Calculated properties

Task: estimate the OFR2 result for Hf2CrN3 (Immm) (+0.75% biaxial strain in the (001) plane).
Answer: calculated band gap 0.00 eV